With r²SCAN+U, we obtain for Sc3MoO6 in R-3 (at 300 K) a κL along a of 12 W/m·K, a phonon thermal conductivity along b of 12 W/m·K and a c-axis lattice thermal conductivity of 13 W/m·K.
Calculations on trigonal C6H15BrN3NaO3 in P31c with r²SCAN+rVV10 yield a first moment of the normalized sodium partial phonon density of states of 188 cm⁻¹, a first moment of the normalized carbon partial phonon density of states of 913 cm⁻¹, a first moment of the normalized oxygen partial phonon density of states of 474 cm⁻¹, a first moment of the normalized nitrogen partial phonon density of states of 616 cm⁻¹, a first moment of the normalized hydrogen partial phonon density of states of 1734 cm⁻¹ and a first moment of the normalized bromine partial phonon density of states of 85 cm⁻¹.